trigonal Ca<sub>3</sub>S<sub>2</sub>Te (P-3m1, No. 164) by r2SCAN+D4 → hole effective mass m<sub>h</sub>* harmonically averaged over directions 0.479 mₑ
orthorhombic MgZnSe<sub>2</sub> (Pna2<sub>1</sub>, No. 33) by r2SCAN+D3(BJ) → hole effective mass m<sub>h</sub>* harmonically averaged over directions 0.463 mₑ
monoclinic BeMn<sub>3</sub>Te<sub>4</sub> (Cm, No. 8) by DFT (PBEsol) → hole effective mass m<sub>h</sub>* harmonically averaged over directions 1.256 mₑ, polycrystalline shear modulus in the Voigt-Reuss-Hill approximation 12.90 GPa, Hill-averaged Young's modulus 35.13 GPa, largest local spin magnetic moment μ<sub>spin</sub> 4.091 μB, Poisson's ratio (Voigt–Reuss–Hill average) 0.362, longitudinal sound speed in the polycrystalline material 3.360 km/s
LiAgB2S4 (I-4) by DFT (PBEsol) → hole effective mass m<sub>h</sub>* harmonically averaged over directions 0.973 mₑ, polycrystalline shear modulus in the Voigt-Reuss-Hill approximation 37.12 GPa, Hill-averaged Young's modulus 97.74 GPa, highest phonon frequency at q = 0 for the cell used in the calculation 670.7 cm^-1, E<sub>mix</sub> (ref. LiBS<sub>2</sub> and AgBS<sub>2</sub>, both I-42d) -2.260 meV atom⁻¹, Poisson's ratio (Voigt–Reuss–Hill average) 0.316
orthorhombic RbAgH<sub>2</sub>Br<sub>4</sub> (I222, No. 23) by mTASK (remark: doubtful) → hole effective mass m<sub>h</sub>* harmonically averaged over directions 3.019 mₑ
tetragonal YScV<sub>2</sub>O<sub>8</sub> (I-4m2, No. 119) by SG4 → hole effective mass m<sub>h</sub>* harmonically averaged over directions 4.241 mₑ, polycrystalline shear modulus in the Voigt-Reuss-Hill approximation 51.55 GPa, Hill-averaged Young's modulus 138.1 GPa, highest phonon frequency at q = 0 for the cell used in the calculation 922.0 cm^-1, E<sub>mix</sub> (ref. YVO<sub>4</sub> and ScVO<sub>4</sub>, both I41/amd) 14.42 meV atom⁻¹, Poisson's ratio (Voigt–Reuss–Hill average) 0.340
monoclinic BeZnCd<sub>4</sub>Te<sub>6</sub> (Cm, No. 8) by DFT (PBEsol) → hole effective mass m<sub>h</sub>* harmonically averaged over directions 0.224 mₑ, polycrystalline shear modulus in the Voigt-Reuss-Hill approximation 17.88 GPa, Hill-averaged Young's modulus 47.40 GPa, Poisson's ratio (Voigt–Reuss–Hill average) 0.325, longitudinal sound speed in the polycrystalline material 3.443 km/s
trigonal AlGeP (P3m1, No. 156) by LAK → hole effective mass m<sub>h</sub>* harmonically averaged over directions 0.206 mₑ
rhombohedral CdGeO<sub>3</sub> (R-3c, No. 167) by BEEF-vdW → hole effective mass m<sub>h</sub>* harmonically averaged over directions 2.091 mₑ
trigonal Sr<sub>2</sub>CaTe<sub>3</sub> (P-3m1, No. 164) by OFR2 → hole effective mass m<sub>h</sub>* harmonically averaged over directions 0.365 mₑ
trigonal PbAg<sub>2</sub>Se<sub>2</sub> (P-3m1, No. 164) by vdW-DF2 (remark: doubtful) → hole effective mass m<sub>h</sub>* harmonically averaged over directions 0.418 mₑ
LiSiNO (R3m) by DFT (PBEsol) (remark: doubtful) → hole effective mass m<sub>h</sub>* harmonically averaged over directions 1.756 mₑ
Ba4As5P7 (P1) by DFT (r2SCAN) (remark: doubtful) → hole effective mass m<sub>h</sub>* harmonically averaged over directions 1.540 mₑ
TiSiO4 (Cmmm) by WC → hole effective mass m<sub>h</sub>* harmonically averaged over directions 1.794 mₑ
monoclinic NaTlIn<sub>2</sub>Cl<sub>4</sub> (P2/m, No. 10) by DFT-LDA (remark: doubtful) → hole effective mass m<sub>h</sub>* harmonically averaged over directions 0.361 mₑ
cubic Cs<sub>2</sub>NaRhCl<sub>6</sub> (Fm-3m, No. 225) by DFT (r2SCAN) → hole effective mass m<sub>h</sub>* harmonically averaged over directions 3.435 mₑ
monoclinic Mo<sub>3</sub>SSe<sub>4</sub>Te (Cm, No. 8) by rVV10 → hole effective mass m<sub>h</sub>* harmonically averaged over directions 1.020 mₑ, polycrystalline shear modulus in the Voigt-Reuss-Hill approximation 29.26 GPa, Hill-averaged Young's modulus 72.78 GPa, Poisson's ratio (Voigt–Reuss–Hill average) 0.243
LaScCu2O2Te2 (P4mm) by hybrid DFT (HSE06) (remark: doubtful) → hole effective mass m<sub>h</sub>* harmonically averaged over directions 0.443 mₑ
rhombohedral Ir<sub>4</sub>SbAs<sub>3</sub>Se<sub>4</sub> (R3, No. 146) by WC → hole effective mass m<sub>h</sub>* harmonically averaged over directions 0.458 mₑ
Li2MgTiSe4 (I-4) by DFT (r2SCAN) → hole effective mass m<sub>h</sub>* harmonically averaged over directions 1.222 mₑ
rhombohedral Li<sub>2</sub>CuRh<sub>3</sub>S<sub>6</sub> (R-3, No. 148) by DFT (r2SCAN) → hole effective mass m<sub>h</sub>* harmonically averaged over directions 1.154 mₑ, highest phonon frequency at q = 0 for the cell used in the calculation 366.9 cm^-1
monoclinic CaZn<sub>2</sub>PI<sub>3</sub> (Pm, No. 6) by DFT (PBEsol) → hole effective mass m<sub>h</sub>* harmonically averaged over directions 0.747 mₑ, polycrystalline shear modulus in the Voigt-Reuss-Hill approximation 5.86 GPa, Hill-averaged Young's modulus 15.17 GPa, Poisson's ratio (Voigt–Reuss–Hill average) 0.295, longitudinal sound speed in the polycrystalline material 2.167 km/s
monoclinic Mg<sub>2</sub>Cd<sub>2</sub>S<sub>3</sub>Se (Cm, No. 8) by optB88-vdW → hole effective mass m<sub>h</sub>* harmonically averaged over directions 0.556 mₑ
monoclinic CsPdBr<sub>3</sub> (C2/m, No. 12) by DFT (r2SCAN) → hole effective mass m<sub>h</sub>* harmonically averaged over directions 2.168 mₑ